Simulation summary

compound	space group	functional	density of states within about 0.2 eV of the Fermi level [states/eV per atom]
hexagonal Be3InPBi2	P-6m2	revPBE	0.362
cubic MoGe	P213	PBE	0.718